Crystal & Symmetry & System & Method & Remark & Result & experiment \\
\hline
hexagonal WSiC$_2$ & P6$_3$mc & at the lattice parameters of TiSiC$_2$ & r²SCAN & - & nearest-neighbor distance averaged over all atoms 1.926 Å; mean distance d$_{avg}$ of the 4 nearest atoms from the W site 2.034 Å & - \\
monoclinic Ge$_3$Se$_4$ & C2/m & biaxially strained by +1.6% in the (010) plane & GGA-PBEsol & - & calculated band gap 0.00 eV & - \\
tetragonal Y$_5$Cu$_4$Ga & P4/mmm & -2.4% axial strain in the [001] direction & r²SCAN & - & unit cell dimension a 3.506 Å; lattice parameter c 17.04 Å; density 6.092 g/cc; nearest-neighbor distance averaged over all atoms 2.997 Å; shortest Cu nearest-neighbour distance 2.984 Å; longest Cu–X distance (X = first-shell neighbor) 3.015 Å & - \\
A15 V$_3$Ni & - & biaxially strained by +1.2% in the (001) plane & GGA-PBEsol & - & volume 12.5 Å3/atom & - \\
alpha-Ti3Au & Pm-3m & - & EAM (force field) & without LO-TO splitting & ω$_{max}$(Γ) 252 cm-1 & - \\
monoclinic AsOF & P2$_1$ & - & rVV10 & - & hole effective mass m$_h$* harmonically averaged over directions 1.817 m_e & - \\
monoclinic BaVAs$_2$O$_8$ & C2/m & at a pressure of 15 GPa & PBEsol+DMFT & - & highest long-lived on-site d-electron moment in the paramagnetic (PM) phase 0.979 μ_B; maximum short-time (τ = 0) d-shell moment 1.530 μ_B & - \\
PtNb2S6 & P-1 & P-1 order & r2SCAN+D3(BJ) & doubtful: the cell's symmetry or starting geometry may have kept it from a lower structure & ΔH$_f$ -0.94 eV atom⁻¹ & - \\
monoclinic ordered PbZn$_{1.5}$Hg$_{0.5}$Te$_3$ & C2/m & - & r²SCAN & - & ΔH$_f$ -0.27 eV atom⁻¹ & - \\
rhombohedral Y$_3$Ga$_2$Al$_2$N$_7$ & R3m & - & r²SCAN & - & calculated smallest direct gap 1.287 eV & - \\
HfTaWN3 & P3m1 & - & WC & - & volume 10.7 Å3/atom & - \\
SnGe3Pb6 & I-4m2 & - & GGA-PBEsol & - & volume 34.7 Å3/atom & - \\
tetragonal Ta$_2$NiSi$_2$ & P4/mbm & - & GGA-PBEsol & - & ΔH$_f$ -0.50 eV atom⁻¹ & - \\
wurtzite AlAs & P6$_3$mc & -1% axial strain in the [0001] direction & GW (G0W0@PBE) & - & calculated band gap 2.34 eV & unstrained AlAs (F-43m): band gap 2.17 eV (300 K, indirect) \\
tetragonal VFe$_2$Ni$_5$ & I4/mmm & - & SCAN+rVV10 & doubtful & net magnetic moment μ 0.81 Bohr magnetons per atom & - \\
rhombohedral Ru$_2$RhAl$_4$ & R-3m & - & optB86b-vdW & - & volume 14.8 Å3/atom & - \\
MgCoGe & P4/nmm & - & PET-OMat-S (machine-learned potential) & - & isotropic shear modulus μ (Hill approximation) 44.70 GPa; VRH-averaged elastic modulus E 114.9 GPa; single-crystal elastic constant C11 157.1 GPa; single-crystal elastic constant C12 53.21 GPa; single-crystal elastic constant C13 58.70 GPa; single-crystal elastic constant C33 146.9 GPa & - \\
tetragonal NaBaCdBi & P4/nmm & - & r²SCAN & without LO-TO splitting & ω$_{max}$(Γ) 130 cm-1 & - \\
Pu3Ga & P4mm & - & rev-vdW-DF2 & - & density of states within about 0.4 eV of the Fermi energy 2.483 states/eV per atom; maximum local spin moment 3.898 μ_B & - \\
trigonal Nb$_3$MoAl$_2$C$_2$ & P3m1 & - & GGA-PBEsol & - & min. optical phonon freq. at Γ (imag. as negative) 84.02 cm-1 & - \\
triclinic SnPbCd$_2$Br$_4$I$_4$ & P-1 & biaxially strained by +1.5% in the (100) plane & rVV10 & - & volume 36.6 Å3/atom & - \\
monoclinic C$_6$H$_6$O$_4$ & P2$_1$ & - & HSE06+D3 & - & calculated band gap 4.83 eV & - \\
trigonal Hf$_2$SnSSe$_5$ & P3m1 & - & DFT-LDA & doubtful: it includes the strain energy of another functional's geometry & ΔH$_f$ -1.04 eV atom⁻¹ & - \\
tetragonal Hf$_8$Ru$_3$Pd & P4/mmm & - & HSE03 & - & volume 18.8 Å3/atom & - \\
cubic MgCa & Pm-3m & - & HSE & - & polycrystalline longitudinal sound velocity 5.201 km s⁻¹; shear sound speed (polycrystalline) 2.981 km s⁻¹; θ$_D$ from elastic constants 311.7 K & - \\
Fe2NiIrGe8 & Immm & - & GGA-PBEsol & - & density 7.547 g/cc; nearest-neighbor distance averaged over all atoms 2.304 Å; unit cell dimension a 6.185 Å; lattice constant b 8.189 Å; lattice parameter c 8.199 Å; mean distance d$_{avg}$ of the 6 nearest atoms from the Ir site 2.416 Å & - \\
tetragonal K$_2$PtBr$_6$ & P4/mnc & - & HSE06@PBE & - & calculated band gap 2.39 eV & - \\
AuAlSiSe4 & I-4 & - & HSE & - & calculated smallest direct gap 2.563 eV; hole effective mass m$_h$* harmonically averaged over directions 0.935 m_e; isotropic shear modulus μ (Hill approximation) 23.27 GPa; VRH-averaged elastic modulus E 58.45 GPa; single-crystal elastic constant C11 59.20 GPa; single-crystal elastic constant C12 25.99 GPa & - \\
M'-LuTaO$_4$ & - & - & HSE & - & calculated smallest direct gap 6.027 eV & - \\
orthorhombic Gd$_3$AsO$_7$ & C222$_1$ & - & HSE & - & calculated band gap 4.03 eV & - \\
monoclinic Cd$_6$S$_2$Se$_3$Te & Cm & biaxially strained by +1.6% in the (001) plane & DFT-LDA & - & volume 27.7 Å3/atom & - \\
trigonal ordered Hf$_{0.75}$Ti$_{0.25}$P & P3m1 & - & r²SCAN & - & volume 17.3 Å3/atom & - \\